First-principles data

wurtzite ZnO with Ge on 2.08% of the cation sites and compensating vacancies on 2.08% of the cation sites, stress-free, one quasi-random Zn46GeO48 cell, single domain by LDA (remark: the same calculation in r2SCAN+rVV10 missed its lab check) → piezoelectric charge coefficient (d33) 12.1 pm/V, piezoelectric charge coefficient (d31) -6.2 pm/V, piezoelectric charge coefficient (d15) -14.3 pm/V, clamped-film piezoelectric coefficient d33,f along c 5.81 pm/V
polar orthorhombic (Pca21) Hf0.25Zr0.75O2 with Mg on 6.25% of the cation sites and compensating vacancies on 3.12% of the O sites, stress-free, one quasi-random Zr23Hf7Mg2O62 cell, single domain, axis 1 the long one and 3 along the polarization as counted from fluorite by r2SCAN+rVV10 (remark: not checked against measurements) → piezoelectric charge coefficient (d33) -1.0 pm/V, piezoelectric charge coefficient (d31) -0.1 pm/V, piezoelectric charge coefficient (d32) -2.8 pm/V, piezoelectric charge coefficient (d15) 0.3 pm/V, piezoelectric charge coefficient (d24) 10.0 pm/V, clamped-film piezoelectric coefficient d33,f along c -1.96 pm/V
polar orthorhombic (Pca21) ZrO2 with Al on 3.12% of the cation sites and H on 1.56% of the anion sites, stress-free, one quasi-random Zr31AlO63H cell, single domain, axis 1 the long one and 3 along the polarization as counted from fluorite by r²SCAN (remark: not checked against measurements) → piezoelectric charge coefficient (d33) -2.4 pm/V, piezoelectric charge coefficient (d31) -4.2 pm/V, piezoelectric charge coefficient (d32) -2.9 pm/V, piezoelectric charge coefficient (d15) -4.3 pm/V, piezoelectric charge coefficient (d24) 8.9 pm/V, clamped-film piezoelectric coefficient d33,f along c -4.44 pm/V
Ba,W-codoped polar orthorhombic HfO2 (Pca2₁) with 6.25% Ba and 6.25% W on the cation sites, at zero stress, single quasirandom Hf28Ba2W2O64 supercell without domain walls, tensor axes: 1 long axis, 3 along P (P = 0 in fluorite) by LDA (remark: not checked against measurements; uncertain, as one strain is very soft) → piezoelectric charge coefficient (d33) -3.8 pm/V, piezoelectric charge coefficient (d31) -3.8 pm/V, piezoelectric charge coefficient (d32) -0.3 pm/V, piezoelectric charge coefficient (d15) -2.1 pm/V, piezoelectric charge coefficient (d24) 9.5 pm/V
Mg,Ta-codoped polar orthorhombic Hf0.5Zr0.5O2 (Pca2₁) with 6.25% Mg and 12.5% Ta on the cation sites, at zero stress, single quasirandom Hf13Zr13Ta4Mg2O64 supercell without domain walls, tensor axes: 1 long axis, 3 along P (P = 0 in fluorite) by PBEsol (remark: not checked against measurements) → piezoelectric charge coefficient (d33) -2.2 pm/V, piezoelectric charge coefficient (d31) -4.1 pm/V, piezoelectric charge coefficient (d32) -2.2 pm/V, piezoelectric charge coefficient (d15) -3.2 pm/V, piezoelectric charge coefficient (d24) 8.6 pm/V, clamped-film piezoelectric coefficient d33,f along c -4.01 pm/V
polar orthorhombic (Pca21) ZrO2 with Ca on 6.25% of the cation sites and Mo on 6.25% of the cation sites, stress-free, one quasi-random Zr28Ca2Mo2O64 cell, single domain, axis 1 the long one and 3 along the polarization as counted from fluorite by r2SCAN+rVV10 (remark: not checked against measurements; uncertain, as one strain is very soft) → piezoelectric charge coefficient (d33) -3.5 pm/V, piezoelectric charge coefficient (d31) -6.0 pm/V, piezoelectric charge coefficient (d32) -3.6 pm/V, piezoelectric charge coefficient (d15) -4.1 pm/V, piezoelectric charge coefficient (d24) 10.6 pm/V
polar orthorhombic (Pca21) HfO2 with Sr on 3.12% of the cation sites and Mo on 3.12% of the cation sites, stress-free, one quasi-random Hf30SrMoO64 cell, single domain, axis 1 the long one and 3 along the polarization as counted from fluorite by r²SCAN (remark: not checked against measurements) → piezoelectric charge coefficient (d33) -1.7 pm/V, piezoelectric charge coefficient (d31) -7.9 pm/V, piezoelectric charge coefficient (d32) -1.6 pm/V, piezoelectric charge coefficient (d15) -4.9 pm/V, piezoelectric charge coefficient (d24) 7.6 pm/V, clamped-film piezoelectric coefficient d33,f along c -4.06 pm/V
polar orthorhombic (Pca21) Hf0.5Zr0.5O2 with Ag on 6.25% of the cation sites and compensating vacancies on 4.69% of the O sites, stress-free, one quasi-random Hf15Zr15Ag2O61 cell, single domain, axis 1 the long one and 3 along the polarization as counted from fluorite by r²SCAN (remark: not checked against measurements; functionals disagree widely) → piezoelectric charge coefficient (d33) -0.3 pm/V, clamped-film piezoelectric coefficient d33,f along c -1.00 pm/V